DFT results

compound	functional	remark	0 K thermochemical threshold energy [eV]
SiH⁻ formation by electron attachment to gas-phase SiHI with loss of a neutral iodine atom	PBE0-D3(BJ)//ωB97X-D3(BJ)	not checked against measurements	1.71
gas-phase ion-pair formation e⁻ + BCl2(OMe) → BCl(OMe)⁺ + Cl⁻ + e⁻	ωB97M-V//ωB97X-D3(BJ)	not checked against measurements	8.09